According to r2SCAN, elpasolite Rb2KCuF6 has a magnetic moment of 0.00 μB per atom.
According to HSE06, AgBe2AlTe4 (space group I-4, #82) has a magnetic moment of 0.00 μB per atom.
According to r2SCAN, ThTc2O6 (space group R32, #155) has a magnetic moment of 0.00 μB per atom.
According to PBE, MgIrPdIn (space group F-43m, #216) has a magnetic moment of 0.00 μB per atom.
At the r2SCAN+rVV10 level, Y2ScH3Te3 (space group P63/mmc, #194) shows a magnetic moment of 0.00 μB per atom.
According to r2SCAN, Re2CoOs4Ir (space group Amm2, #38) has a magnetic moment of 0.00 μB per atom.
According to r2SCAN, Na3PdH5 (space group P4/mbm, #127) has a magnetic moment of 0.00 μB per atom.
At the r2SCAN level, Li3LuRh4 (space group Cmmm) shows a magnetic moment of 0.00 μB per atom.
At the r2SCAN+U level, CsFe3O6 (space group P312, #149) (remark: the magnetic order is undecided) shows a magnetic moment of 0.30 μB per atom.
According to r2SCAN, Ac2CuTcO6 (space group P-1) has a magnetic moment of 0.00 μB per atom.
At the r2SCAN+U level, Mn2VO4 (space group Cm, #8) shows a magnetic moment of 0.86 μB per atom.
At the r2SCAN level, RbPd2O4 (space group P2/m, #10) shows a magnetic moment of 0.00 μB per atom.
According to r2SCAN, BaTe2 (space group I4/mcm) has a magnetic moment of 0.00 μB per atom.
At the PBE level, Ta3IrB4 (space group Pmmm, #47) shows a magnetic moment of 0.00 μB per atom.
According to optB86b-vdW, P2O2I5Cl (space group P1) has a magnetic moment of 0.00 μB per atom.
At the r2SCAN level, HfOsAl (space group Pnma) shows a magnetic moment of 0.00 μB per atom.